Compound & Symmetry & Method & Result \\
\hline
Li$_4$LaBi$_2$ & P4$_2$/mnm & r²SCAN & site moments (Li) 0.04 μB; site moments (La) 0.19 μB \\
Sc$_6$Zr$_2$Ag & P$\bar{6}$2m & r²SCAN & site moments (Zr) 0.27 μB \\
KCaMnCl$_6$ & C2/c & r²SCAN+U+rVV10 & site moments (Mn) 3.79 μB \\
Rb$_2$GdF$_5$ & Pnma & r²SCAN & site moments (Gd) 6.84 μB \\
Zr$_2$Rh$_3$Pd$_3$ & Pmmm & r²SCAN & site moments (Zr) -0.04 μB \\
C$_{24}$H$_{20}$Cl$_2$CuN$_4$O$_4$ & P$\bar{1}$ & r²SCAN+rVV10 & site moments (Cu) 0.63 μB \\
Ta2Co3P & P63/mmc & r²SCAN & site moments (Ta) 0.12 μB; site moments (Co) 0.15 μB \\
Fe$_4$NiPt$_5$ & P4/mmm & r²SCAN & site moments (Ni) 0.97 μB \\
CeEuN$_2$ & R$\bar{3}$m & r²SCAN & site moments (Ce) 0.22 μB; site moments (Eu) 6.53 μB; site moments (N) -0.11 μB \\
Sr$_{10}$CuRu$_4$O$_{20}$ & I4/m & r²SCAN & site moments (Cu) 0.65 μB \\
Ta2Mn3Co & R-3m & r²SCAN & site moments (Ta) -0.49 μB; site moments (Mn) 2.50 μB; site moments (Co) 1.42 μB \\
ZrRh$_4$Sn$_3$ & I4/mmm & r²SCAN & site moments (Rh) 0.21 μB \\